- amorphous SiO2 with 1.4 free OH per nm², recoil ejection of H from the surface, kick along the outward normal to the H atom, which has 1 H-O bond to the surface and is outermost, 1.45 nm² cell at 0 K: r2SCAN molecular dynamics (remark: not checked against measurements; a learned potential made the glass; from the kinematics of one elastic head-on hit from behind, so not a sputtering threshold) binary-collision lower limit on the He ion energy needed for the threshold recoil 11.0 eV, binary-collision lower limit on the Ne ion energy needed for the threshold recoil 38.9 eV, binary-collision lower limit on the Ar ion energy needed for the threshold recoil 73.4 eV, binary-collision lower limit on the Kr ion energy needed for the threshold recoil 150 eV, binary-collision lower limit on the Xe ion energy needed for the threshold recoil 233 eV, incident e⁻ energy at the onset of ejection by direct momentum transfer 3.23 keV
- Si(100)-(2×1) surface with one OH and one H per dimer (all OH on one side of the dimer row) after substitution of F for OH at 0.8 sites/nm², recoil ejection of F from the surface, PKA: F with 1 F–Si bond to the surface, depth from topmost atom: 0.59 Å, direction: outward normal, cell: 1.18 nm², temperature: 0 K: r2SCAN molecular dynamics (remark: this method missed its lab check on differences between elements' cohesive energies; from the kinematics of one elastic head-on hit from behind, so not a sputtering threshold) binary-collision lower limit on the He ion energy needed for the threshold recoil 11.5 eV, binary-collision lower limit on the Ne ion energy needed for the threshold recoil 6.62 eV, binary-collision lower limit on the Ar ion energy needed for the threshold recoil 7.57 eV, binary-collision lower limit on the Kr ion energy needed for the threshold recoil 11.0 eV, binary-collision lower limit on the Xe ion energy needed for the threshold recoil 15.0 eV, incident e⁻ energy at the onset of ejection by direct momentum transfer 54.4 keV
- clean Cu(111), recoil ejection of Cu from the surface, kick along the outward normal to the Cu atom, which has 9 Cu-Cu bonds to the surface and is outermost, 0.66 nm² cell at 0 K: r2SCAN molecular dynamics (remark: this method missed its lab check on differences between elements' cohesive energies; may be off, as the trajectory didn't conserve energy well; from the kinematics of one elastic head-on hit from behind, so not a sputtering threshold) binary-collision lower limit on the He ion energy needed for the threshold recoil 22.5 eV, binary-collision lower limit on the Ne ion energy needed for the threshold recoil 6.87 eV, binary-collision lower limit on the Ar ion energy needed for the threshold recoil 5.30 eV, binary-collision lower limit on the Kr ion energy needed for the threshold recoil 5.12 eV, binary-collision lower limit on the Xe ion energy needed for the threshold recoil 5.72 eV, incident e⁻ energy at the onset of ejection by direct momentum transfer 129 keV
- initially bare TiN(100), then modified (N replaced by O: 5.6 per nm²), recoil ejection of O from the surface, kick along the outward normal to the O atom, which has 5 O-Ti bonds to the surface and lies 0.16 Å below the highest atom, 0.71 nm² cell at 0 K: r2SCAN molecular dynamics (remark: not checked against measurements; from the kinematics of one elastic head-on hit from behind, so not a sputtering threshold) binary-collision lower limit on the He ion energy needed for the threshold recoil 14.2 eV, binary-collision lower limit on the Ne ion energy needed for the threshold recoil 9.21 eV, binary-collision lower limit on the Ar ion energy needed for the threshold recoil 11.1 eV, binary-collision lower limit on the Kr ion energy needed for the threshold recoil 16.9 eV, binary-collision lower limit on the Xe ion energy needed for the threshold recoil 23.5 eV, incident e⁻ energy at the onset of ejection by direct momentum transfer 62.4 keV
- pristine (100)-oriented Si0.5Ge0.5 surface with p(2×2)-ordered asymmetric dimers, recoil ejection of Si from the surface, kick along the outward normal to the Si atom, which has 2 Si-Ge and 1 Si-Si bonds to the surface and lies 0.90 Å below the highest atom, 1.22 nm² cell at 0 K: r2SCAN molecular dynamics (remark: not checked against measurements; from the kinematics of one elastic head-on hit from behind, so not a sputtering threshold) binary-collision lower limit on the He ion energy needed for the threshold recoil 15.0 eV, binary-collision lower limit on the Ne ion energy needed for the threshold recoil 6.72 eV, binary-collision lower limit on the Ar ion energy needed for the threshold recoil 6.75 eV, binary-collision lower limit on the Kr ion energy needed for the threshold recoil 8.70 eV, binary-collision lower limit on the Xe ion energy needed for the threshold recoil 11.3 eV, incident e⁻ energy at the onset of ejection by direct momentum transfer 77.8 keV
- initially bare Mo(110), then modified (added H: 4.8 per nm²), recoil ejection of Mo from the surface, kick along the outward normal to the Mo atom, which has 10 Mo-Mo and 2 Mo-H bonds to the surface and lies 1.10 Å below the highest atom, 0.84 nm² cell at 0 K: r2SCAN molecular dynamics (remark: this method missed its lab check on differences between elements' cohesive energies; it passes close to another atom; from the kinematics of one elastic head-on hit from behind, so not a sputtering threshold) binary-collision lower limit on the He ion energy needed for the threshold recoil 50.8 eV, binary-collision lower limit on the Ne ion energy needed for the threshold recoil 13.6 eV, binary-collision lower limit on the Ar ion energy needed for the threshold recoil 9.42 eV, binary-collision lower limit on the Kr ion energy needed for the threshold recoil 7.85 eV, binary-collision lower limit on the Xe ion energy needed for the threshold recoil 8.01 eV, incident e⁻ energy at the onset of ejection by direct momentum transfer 270 keV
- initially bare W(110), then modified (added F: 4.7 per nm²), recoil ejection of F from the surface, kick along the outward normal to the F atom, which has 2 F-W bonds to the surface and is outermost, 0.85 nm² cell at 0 K: r2SCAN molecular dynamics (remark: this method missed its lab check on differences between elements' cohesive energies; the fragment may still share charge with the slab where its flight was stopped; may be off, as the trajectory didn't conserve energy well; from the kinematics of one elastic head-on hit from behind, so not a sputtering threshold) binary-collision lower limit on the He ion energy needed for the threshold recoil 9.61 eV, binary-collision lower limit on the Ne ion energy needed for the threshold recoil 5.53 eV, binary-collision lower limit on the Ar ion energy needed for the threshold recoil 6.33 eV, binary-collision lower limit on the Kr ion energy needed for the threshold recoil 9.17 eV, binary-collision lower limit on the Xe ion energy needed for the threshold recoil 12.5 eV, incident e⁻ energy at the onset of ejection by direct momentum transfer 45.8 keV
- clean Al(100), recoil ejection of Al from the surface, kick 50° from the outward normal at a random open azimuth to the Al atom, which has 8 Al-Al bonds to the surface and is outermost, 1.27 nm² cell at 0 K: r2SCAN molecular dynamics (remark: this method missed its lab check on differences between elements' cohesive energies; it passes close to another atom; from the kinematics of one elastic head-on hit from behind, so not a sputtering threshold) binary-collision lower limit on the He ion energy needed for the threshold recoil 17.2 eV, binary-collision lower limit on the Ne ion energy needed for the threshold recoil 7.91 eV, binary-collision lower limit on the Ar ion energy needed for the threshold recoil 8.04 eV, binary-collision lower limit on the Kr ion energy needed for the threshold recoil 10.5 eV, binary-collision lower limit on the Xe ion energy needed for the threshold recoil 13.7 eV, incident e⁻ energy at the onset of ejection by direct momentum transfer 87.7 keV
- bare Ge(100), with buckled dimers (p(2×2)), recoil ejection of Ge from the surface, kick along the outward normal to the Ge atom, which has 4 Ge-Ge bonds to the surface and lies 1.62 Å below the highest atom, 1.28 nm² cell at 0 K: r2SCAN molecular dynamics (remark: this method missed its lab check on differences between elements' cohesive energies; it probably has to squeeze past another atom; from the kinematics of one elastic head-on hit from behind, so not a sputtering threshold) binary-collision lower limit on the He ion energy needed for the threshold recoil 44.6 eV, binary-collision lower limit on the Ne ion energy needed for the threshold recoil 13.0 eV, binary-collision lower limit on the Ar ion energy needed for the threshold recoil 9.64 eV, binary-collision lower limit on the Kr ion energy needed for the threshold recoil 8.87 eV, binary-collision lower limit on the Xe ion energy needed for the threshold recoil 9.62 eV, incident e⁻ energy at the onset of ejection by direct momentum transfer 237 keV
- bare In0.5Ga0.5As(110) surface, recoil ejection of As from the surface, kick along the outward normal to the As atom, which has 2 As-In and 1 As-Ga bonds to the surface and is outermost, 1.46 nm² cell at 0 K: r2SCAN molecular dynamics (remark: not checked against measurements; from the kinematics of one elastic head-on hit from behind, so not a sputtering threshold) binary-collision lower limit on the He ion energy needed for the threshold recoil 35.7 eV, binary-collision lower limit on the Ne ion energy needed for the threshold recoil 10.3 eV, binary-collision lower limit on the Ar ion energy needed for the threshold recoil 7.57 eV, binary-collision lower limit on the Kr ion energy needed for the threshold recoil 6.89 eV, binary-collision lower limit on the Xe ion energy needed for the threshold recoil 7.42 eV, incident e⁻ energy at the onset of ejection by direct momentum transfer 197 keV
- bare α-Al2O3(0001), recoil ejection of O from the surface, kick 25° from the outward normal at a random open azimuth to the O atom, which has 3 O-Al bonds to the surface and lies 0.14 Å below the highest atom, 1.37 nm² cell at 0 K: r2SCAN molecular dynamics (remark: not checked against measurements; from the kinematics of one elastic head-on hit from behind, so not a sputtering threshold) binary-collision lower limit on the He ion energy needed for the threshold recoil 21.4 eV, binary-collision lower limit on the Ne ion energy needed for the threshold recoil 13.9 eV, binary-collision lower limit on the Ar ion energy needed for the threshold recoil 16.8 eV, binary-collision lower limit on the Kr ion energy needed for the threshold recoil 25.5 eV, binary-collision lower limit on the Xe ion energy needed for the threshold recoil 35.4 eV, incident e⁻ energy at the onset of ejection by direct momentum transfer 91.8 keV